Simulation summary

compound	symmetry	system	theory	remark	formation energy [eV]
Sr2NbO4	I4/mmm	neutral Ar interstitial, 35-atom cell, from the pure elements	MACE-MPA-0 (machine-learned potential)	-	1.79
tetragonal Ti$_{3}$RuPd$_{4}$	P4/mmm, tetragonal	neutral vacant Ti site (14-fold site), 32-site supercell, all Δμ = 0 relative to the elemental phases	HSE06	doubtful: it includes the strain energy of another functional's geometry	4.00
hexagonal BaPd$_{6}$Ge$_{4}$	P$\bar{6}$m2, hexagonal	neutral vacant Ge site (9-fold site), 33-site supercell, all Δμ = 0 relative to the elemental phases	r2SCAN	-	1.84
Cd2Hg2Se3Te	P3m1	neutral Hg vacancy (next to 4 Se), 32-atom cell, from the pure elements	r2SCAN	-	2.19
MnFe2Sn	R-3m	neutral Sn-on-Fe antisite, 32-atom cell, from the pure elements	PET-OMat-S (machine-learned potential)	doubtful	2.30
monoclinic V$_{11}$Fe	C2/m, monoclinic	neutral vacant vanadium site (site 2 of 5), iron-rich, 24 atoms/cell	optB88-vdW	doubtful: it includes the strain energy of another functional's geometry	2.54
rhombohedral LiYPo$_{2}$	R$\bar{3}$m, rhombohedral	neutral vacant Li site, 28-site supercell, all Δμ = 0 relative to the elemental phases	HSE06	doubtful: it includes the strain energy of another functional's geometry	2.15
orthorhombic Zn$_{3}$Ga$_{2}$Si$_{3}$N$_{8}$	Cmm2, orthorhombic	neutral Zn-on-Ga antisite defect (next to 2 N), 32-site supercell, all Δμ = 0 relative to the elemental phases	MACE-MPA-0+D3(BJ) (machine-learned potential)	-	1.30
tetragonal MgRh$_{2}$Si	P4/mmm, tetragonal	neutral vacant Mg site, 32-site supercell, all Δμ = 0 relative to the elemental phases	r2SCAN	-	1.95
tetragonal Ni$_{5}$GeAs	P4/mmm, tetragonal	neutral As interstitial, 28-site supercell, all Δμ = 0 relative to the elemental phases	AM05	doubtful: it includes the strain energy of another functional's geometry	2.06
cubic MnHfF$_{6}$	Fm$\bar{3}$m, cubic	neutral Hf interstitial, 32-site supercell, all Δμ = 0 relative to the elemental phases	r2SCAN	-	7.14
tetragonal FrRb$_{2}$TaTe$_{4}$	I$\bar{4}$2m, tetragonal	neutral vacant Rb site, 32-site supercell, all Δμ = 0 relative to the elemental phases	r2SCAN	-	3.11
tetragonal ScRh$_{2}$CoB	P4/mmm, tetragonal	neutral Rh-on-B antisite defect, 30-site supercell, all Δμ = 0 relative to the elemental phases	PBEsol	-	3.18
tetragonal LaNiRuGe$_{2}$	I$\bar{4}$m2, tetragonal	neutral Ge-on-Ni antisite defect, 25-site supercell, all Δμ = 0 relative to the elemental phases	PET-OMat-S (machine-learned potential)	-	1.47
cubic Sr$_{2}$TiTaO$_{6}$	Fm$\bar{3}$m, cubic	neutral Ti-on-Ta antisite defect, 40-site supercell, all Δμ = 0 relative to the elemental phases	r2SCAN	-	-1.41
tetragonal Ti$_{4}$Fe$_{5}$Al	P4/mmm, tetragonal	neutral vacant Al site, 40-site supercell, all Δμ = 0 relative to the elemental phases	MACE-MPA-0 (machine-learned potential)	-	3.54
monoclinic Sr$_{3}$MgAg$_{8}$	Cm, monoclinic	neutral Sr interstitial, 36-site supercell, all Δμ = 0 relative to the elemental phases	OFR2	doubtful: it includes the strain energy of another functional's geometry	0.72
tetragonal LaYGa$_{2}$	P4/mmm, tetragonal	neutral Y-on-Ga antisite defect, 32-site supercell, all Δμ = 0 relative to the elemental phases	r2SCAN+SOC	doubtful: it includes the strain energy of another functional's geometry	1.80
tetragonal ordered GaAs$_{0.75}$Sb$_{0.25}$	I$\bar{4}$2m, tetragonal	neutral vacant Ga site, 40-site supercell, all Δμ = 0 relative to the elemental phases	r2SCAN	-	3.22
TaNb3P4	P1	neutral P vacancy (site 3 of 5), 32-atom cell, from the pure elements	r2SCAN+SOC	doubtful: it includes the strain energy of another functional's geometry	4.44
orthorhombic In$_{6}$AlSb$_{7}$	Imm2, orthorhombic	neutral vacant In site (site 3 of 3), 28-site supercell, all Δμ = 0 relative to the elemental phases	LDA	doubtful: it includes the strain energy of another functional's geometry	2.77
orthorhombic Sr$_{5}$Tl$_{3}$	Fmmm, orthorhombic	neutral vacant Tl site (site 1 of 3), thallium-rich, 32 atoms/cell	PBEsol	-	1.28
tetragonal Al$_{5}$N$_{4}$P	I$\bar{4}$m2, tetragonal	neutral vacant N site (site 1 of 2), 50-site supercell, all Δμ = 0 relative to the elemental phases	HSE06	doubtful: it includes the strain energy of another functional's geometry	5.22
monoclinic La$_{4}$GePTe$_{2}$	P2/m, monoclinic	neutral vacant La site (next to 1 Ge, 2 P and 3 Te), 32-site supercell, all Δμ = 0 relative to the elemental phases	r2SCAN+SOC	doubtful: it includes the strain energy of another functional's geometry	3.95